First-principles data

Q: What does r2SCAN give for tetragonal V8Rh (space group I4/mmm, No. 139)?
A: The Drude plasma frequency is 5.11 eV, the rms electron group velocity at E_F is 3.39 ×10⁵ m/s, the λ × ρ_0 is 7.22 ×10⁻¹⁶ Ω m², the minimum plasma frequency is 4.34 eV, the max. plasma freq. is 6.39 eV and the ρλ product along the best axis is 4.49 ×10⁻¹⁶ Ω m².

Task: estimate the r2SCAN+rVV10 result for Au2Bi3 (space group P21/m).
Answer: ε_2 at 0.5 eV excluding the intraband (Drude) term 125, ε_2 at 0.75 eV excluding the intraband (Drude) term 81, ε_2 at 1 eV excluding the intraband (Drude) term 58, ε_2 at 1.25 eV excluding the intraband (Drude) term 38, ε_2 at 1.5 eV excluding the intraband (Drude) term 29 and ε_2 at 2 eV excluding the intraband (Drude) term 19

Task: estimate the r2SCAN result for orthorhombic La2Ag2Si3 (space group Cmcm, No. 63).
Answer: ε_2 at 3 eV excluding the intraband (Drude) term 15 and ε_2 at 5 eV excluding the intraband (Drude) term 8.5

Task: estimate the r2SCAN result for tetragonal Ta5Rh4Pt (space group P4/mmm, No. 123).
Answer: Fermi-level density of states g(E_F) in the presence of SOC 0.71 per eV per atom and cohesive energy with SOC 6.91 eV per atom